Calculations on a neutral In vacancy in Ag₉In₂Ga (space group P4/mmm, No. 123) (24-site supercell, all Δμ = 0 relative to the elemental phases) with PBEsol yield a defect formation energy of 1.04 eV.

Calculations on an In atom occupying an Au lattice site in PdAuO₂ (space group P6₃/mmc, No. 194) (1 in every 8 substituted) with HSE06 (remark: doubtful: the cells may differ in a second way, such as a distortion that only some of them made, so their differences needn't come from the stated change) yield a density of states within about 0.4 eV of the Fermi level of 0.316 states/eV per atom.

With MACE-MPA-0 (machine-learned potential), we obtain for CaIrGaAl (space group R3m) (remark: without LO-TO splitting) a top optical phonon of 321 cm-1.

With GAM, we obtain for a neutral Sn-on-S antisite (site 1 of 8) in ZrTi2SnS8 (space group P3m1) (36-atom cell) a net spin moment of the cell of 3.967 μB and a largest spin moment on one atom of 0.662 μB.

With r²SCAN, we obtain for the (100) facet of Ag₈P (space group I4/mmm, No. 139) (slab thickness = 8.6 Å) a density of states within about 0.2 eV of the Fermi level of 0.273 states/eV per atom.

With r²SCAN, we obtain for a Si atom occupying a C lattice site (site 2 of 2) in Ti₃MoC₃ (space group Cmcm, No. 63) (1 in every 12 substituted) a lattice constant a of 8.778 Å, a lattice constant b of 8.549 Å, a lattice constant c of 4.375 Å, a mean distance from the doped site to its 6 nearest neighbours of 2.329 Å and a change in volume per atom of 4.195 %.

Calculations on a two-dimensional structure of Bi₂Sb₂S₃Te₃ (space group Pm, No. 6) (1L nanosheet) with TASK yield an electron affinity of 4.01 eV.

Calculations on In₅Al₂P₄Sb₃ (space group Cm, No. 8) with optB88-vdW yield a calculated gap between filled and empty levels of 0.000 eV.

Calculations on a Mo atom occupying a Mn lattice site in ScMnPt₂ (space group P4/mmm, No. 123) (1 in every 8 substituted) with r²SCAN yield a lattice constant a of 4.142 Å, a lattice constant c of 3.740 Å, a mean distance from the doped site to its 12 nearest neighbours of 2.849 Å and a change in volume per atom of 1.041 %.

With optPBE-vdW, we obtain for a P atom occupying an O lattice site in Sc₃InO (space group R3̄m, No. 166) (1 in every 7 substituted) (remark: doubtful: it includes the strain energy of another functional's geometry) a substitution energy of 4.29 eV.

With PBEsol, we obtain for a (101̄0)-oriented film of GdPdAl (≈12-Å-thick layer) a net moment of 2.39 μB/atom.

Calculations on CsHgTlCl6 (space group P312) with GAM (remark: doubtful: it includes the strain energy of another functional's geometry) yield an energy of formation of -0.97 eV/atom.

With r²SCAN, we obtain for a neutral Ca vacancy (next to 3 Ca, 1 In and 12 Rh) in Ca₃Rh₈In (space group Cm, No. 8) (supercell of 36 atoms) a density of states within about 0.4 eV of the Fermi level of 0.962 states/eV per atom.

Calculations on Hf₃TaNb₃C₇ (space group Cm, No. 8) with r2SCAN+SOC yield a density of states within about 0.4 eV of the Fermi level of 0.268 states/eV per atom.

Calculations on the (110) facet of Sr₄ZnIn₃ (space group P4/mmm, No. 123) (slab thickness = 13.9 Å) with r²SCAN yield a calculated band gap of 0.00 eV.

With PBEsol, we obtain for the (110) facet of Zr₂NbIn (space group P4/mmm, No. 123) (slab thickness = 7.5 Å) a calculated band gap of 0.00 eV.

Calculations on the (001) facet of Nb₆Mo₅Ru (space group Immm, No. 71) (slab thickness = 20.3 Å) with HISS (remark: doubtful: it includes the strain energy of another functional's geometry) yield a surface energy of 3.20 J/m2.

With r2SCAN+D3(BJ), we obtain for a neutral Se interstitial in Ga2Se3 (space group C2/m) (30-atom cell, Ga-rich) a defect formation energy of 2.02 eV.

Calculations on the (101) surface of BaAl2Si2 (space group I4/mmm) (12.0 Å film) with HSE06 (remark: doubtful: it includes the strain energy of another functional's geometry) yield a surface energy of 0.77 J/m2.

With PBEsol, we obtain for the (311) facet of Sr₂Rh (space group Fm3̄m, No. 225) (slab thickness = 10.9 Å) (remark: doubtful: the cells may differ in a second way, such as a distortion that only some of them made, so their differences needn't come from the stated change) a surface energy of 0.63 J/m2.

With PBEsol, we obtain for an Au atom occupying a Ti lattice site in LiNbO3-type MgTiO₃ (1 in every 8 substituted) a net spin moment of the cell of 1 μB and a largest spin moment on one atom of 0.359 μB.

With PBEsol+D3, we obtain for AlInGa₄Te₃S₃ (space group Cm, No. 8) (remark: doubtful: it includes the strain energy of another functional's geometry) an energy of mixing from In2Ga4Te3S3 and Al2Ga4Te3S3 in the Cm structure of -15.94 meV/atom.

Calculations on the (110) facet of MgZr₂Rh (space group P4mm, No. 99) (slab thickness = 6.8 Å) with WC yield a work function of 3.46 eV.

With WC, we obtain for MgPtTe (space group F4̄3m, No. 216) a density of states within about 0.4 eV of the Fermi level of 0.181 states/eV per atom.

Calculations on LuBi₂O₄At (space group P4/mmm, No. 123) with DD-r2SCANH yield a calculated widest gap near the Fermi level of 1.639 eV and a calculated gap between filled and empty levels of 1.639 eV.

With r²SCAN, we obtain for Ta2MnFe (space group P4/mmm) a lattice constant a of 3.056 Å and a lattice constant c of 6.080 Å.

Calculations on the (10-11) surface of Co4Pd (space group R-3m) (8.8 Å film) with PBEsol yield a density of states within about 0.2 eV of the Fermi level of 1.087 states/eV per atom, a spin polarisation near the Fermi level of -68.89 % and a largest spin moment on one atom of 1.973 μB.

Calculations on the (112̄0) facet of InBP₂ (space group R3m, No. 160) (slab thickness = 3.6 Å) with HSE06 (remark: doubtful: this k-mesh is coarse for a metal) yield an ionization energy of 5.66 eV.

Calculations on a Pt atom occupying a vanadium lattice site in C15 TaV₂ (space group Fd3̄m, No. 227) (1 in every 16 substituted) with AM05 yield a density of states within about 0.4 eV of the Fermi level of 0.799 states/eV per atom.

With MACE-MPA-0+D3(BJ) (machine-learned potential), we obtain for a two-dimensional structure of Sn₃PtS₈ (space group R3̄m, No. 166) (2-layer-thick film) a cleavage energy of 0.40 J/m2.

Calculations on the (100) facet of SrAuZn₃ (space group I4mm, No. 107) (slab thickness = 6.4 Å) with r²SCAN (remark: doubtful) yield a density of states within about 0.2 eV of the Fermi level of 0.500 states/eV per atom.

With HSEsol, we obtain for Ti5Se4 (space group I4/m) a density of states within about 0.2 eV of the Fermi level of 0.541 states/eV per atom.